{"formula": "hexagonal Ga2S3", "sg": "P61", "case": "As substituting for Ga (site 1 of 2), 1 in 12", "xc": "DD-RSH-CAM", "theoretical largest eigenvalue gap in the neighborhood of the Fermi level [eV]": 2.996, "theoretical occupied-unoccupied gap [eV]": 2.996, "experimental value": "undoped Ga2S3 (Cc): band gap = 2.8 eV"}
{"formula": "MgZn2Se2Te", "sg": "Imm2", "case": "Ag substituting for Mg, 1 in 5", "xc": "DFT (r2SCAN)", "theoretical largest eigenvalue gap in the neighborhood of the Fermi level [eV]": 1.169, "theoretical occupied-unoccupied gap [eV]": 0.165}
{"formula": "rhombohedral Al6InSb7", "sg": "R3m, #160", "xc": "DFT (r2SCAN)", "theoretical largest eigenvalue gap in the neighborhood of the Fermi level [eV]": 1.170, "theoretical occupied-unoccupied gap [eV]": 1.170}
{"formula": "triclinic K2PbSeTe", "sg": "P-1, #2", "case": "tin-on-lead substitution (SnPb), substituted fraction x = 1/6", "xc": "hybrid DFT (HSE06)", "theoretical largest eigenvalue gap in the neighborhood of the Fermi level [eV]": 1.511, "theoretical occupied-unoccupied gap [eV]": 1.511}